First-principles data

Ca2YSbO6 in No. 148; HSE06; electronic contribution to the dielectric constant: 3.49; real part of the refractive index: 1.87; birefringence δ: 0.024; reflectivity below the band gap: 0.092; electronic part of the polarisability (α_el): 14.5 Å³ per formula unit
tetragonal BaC2 in I4/mmm, holes; r2SCAN with spin–orbit coupling; thermopower S with 1e+18 carriers/cm³ at 600 K: 856 uV/K; thermopower S with 1e+19 carriers/cm³ at 600 K: 658 uV/K; thermopower S with 1e+20 carriers/cm³ at 600 K: 459 uV/K; thermopower S with 1e+21 carriers/cm³ at 600 K: 258 uV/K
BaTiO3 in P21/m; r2SCAN; O a-axis RMS displacement at 298 K: 0.124 Å; rms displacement u_rms of O along [010] at T = 298 K: 0.135 Å; 298 K rms displacement ⟨u_c²⟩^(1/2) of oxygen atoms: 0.126 Å
corundum-type Co4Nb2O9; r2SCAN+U; magnetic moment: 0.0 μB/atom
MgGeSe2 in P-3m1; r2SCAN with spin–orbit coupling (remark: The undoped crystal's own electrons and holes change the coefficient by 10 μV/K or more up to 10¹⁸ per cm³ at 900 K, and the second set's often at heavier doping and lower temperature too. Those values hang on the gap, and on giving electrons and holes the same relaxation time. r2SCAN usually makes a gap too narrow. HSE06 gives these bands a gap of 1.33 eV); 600 K intrinsic carrier concentration: 7.8e+14 per cm³; 900 K intrinsic carrier concentration: 7e+16 per cm³
α-VTeO4 in P21/c, at 300 K; r2SCAN+U+rVV10; lattice contribution to the thermal conductivity along a within one grain of size 100 nm: 2.7 W m-1 K-1; lattice contribution to the thermal conductivity along b within one grain of size 100 nm: 2.7 W m-1 K-1; κ_L ∥ c (within one 100 nm grain): 6.1 W m-1 K-1
Ti3Al2O in No. 213; r2SCAN; phonon energy at which the cumulative resistivity at 77 K reaches 50% of its total: 24 meV
MgZnS2 in No. 8, electron transport; r2SCAN with spin–orbit coupling; thermopower S with 1e+18 carriers/cm³ at 900 K: -458 uV/K; thermopower S with 1e+19 carriers/cm³ at 900 K: -265 uV/K; thermopower S with 1e+20 carriers/cm³ at 900 K: -106 uV/K
SnNb2O6 in R3, holes; HSE06 with spin–orbit coupling; thermopower S with 1e+18 carriers/cm³ at 600 K: 749 uV/K; thermopower S with 1e+19 carriers/cm³ at 600 K: 551 uV/K; thermopower S with 1e+20 carriers/cm³ at 600 K: 351 uV/K; thermopower S with 1e+21 carriers/cm³ at 600 K: 141 uV/K
clinopyroxene ZnSiO3 in C2/c, Zn 2p3/2 core level; HSE06; binding energy with respect to the top of the valence band: 1016.28 eV
Li3BS3 in Pnma, holes; HSE06 with spin–orbit coupling; thermopower S with 1e+18 carriers/cm³ at 300 K: 640 uV/K; thermopower S with 1e+19 carriers/cm³ at 300 K: 442 uV/K; thermopower S with 1e+20 carriers/cm³ at 300 K: 252 uV/K; thermopower S with 1e+21 carriers/cm³ at 300 K: 101 uV/K
Y2Si4CN6 in No. 14; r2SCAN; static dielectric constant: 16
SrBi2O6 in No. 162, electron transport; r2SCAN with spin–orbit coupling; thermopower S with 1e+18 carriers/cm³ at 900 K: -532 uV/K; thermopower S with 1e+19 carriers/cm³ at 900 K: -335 uV/K; thermopower S with 1e+20 carriers/cm³ at 900 K: -156 uV/K
Hg3TeSe2 in No. 9, electron transport; HSE06 with spin–orbit coupling; thermopower S with 1e+18 carriers/cm³ at 900 K: -59 uV/K; thermopower S with 1e+19 carriers/cm³ at 900 K: -83 uV/K
nickel(II) tungstate in No. 13, temp. 600 K; r2SCAN+U; phonon thermal conductivity: 4.5 W m-1 K-1; lattice thermal conductivity κ_l in the absence of isotopic disorder: 4.5 W m-1 K-1; phonon thermal conductivity κ_ph in grains of size 100 nm: 3.5 W m-1 K-1; lattice thermal diffusivity α_L: 1.3 mm²/s; C_V/V: 3.52 MJ/(m³ K); heat-capacity-weighted anharmonic linewidth (% of frequency): 3.7
anatase (titania); r2SCAN; Fröhlich coupling constant α for electrons: 1.51; electron-polaron binding energy E_b: 149 meV; polaron effective mass m*_p (electron): 0.93 m_0; dimensionless Fröhlich hole–phonon coupling constant: 2.33; hole polaron stabilization energy: 236 meV; effective mass of the hole polaron: 2.8 m_0